Simulation summary

Ni1 V1 (No. 123), uniaxial strain ε = -1% along [001] by MEAM (force field) -> cell volume per atom 12.3 Å³ per atom
L12 Pt$_{3}$Ag, uniaxially strained by +2.25% along [111], zero transverse strain by M11-L -> avg. Fermi velocity v$_{F}$ 4.306 10⁵ m/s
NbAs (niobium arsenide) (No. 109) by PBEsol+DMFT -> maximum PM-phase persistent d-shell moment 0.107 μB, max. instantaneous d moment 1.731 μB, quasiparticle mass renormalization 1.093
C34H26 (P-1), at 1.5 GPa by r2SCAN+D3(BJ) -> computed band gap E$_{g}$ 1.66 eV